Task: estimate the hybrid DFT (HSE06) result for the BiN2STi4(11-20) surface (P-6m2) (8.0 Å film) (remark: doubtful: it includes the strain energy of another functional's geometry).
Answer: γ_surf 1.4 J/m²

Q: What does PET-OMAD-S (machine-learned potential) give for a neutral vacant indium site (Va_{In}) in Au2InZn2 (P4/mbm) (30-atom cell, from the pure elements)?
A: The formation energy E_f is 0.5 eV.

Task: estimate the r2SCAN+SOC result for a neutral vacant tantalum site (Va_{Ta}) (site 2 of 2) in PtTa (Pmma) (24-atom cell).
Answer: density of states within about 0.4 eV of the Fermi energy 0.575 states/eV per atom

Q: What does SOGGA11 give for Zn substituting for Al in LaRhAl4Si2 (P4/mmm) (1 in 16)?
A: The density of states within about 0.4 eV of the Fermi energy is 0.316 states/eV per atom.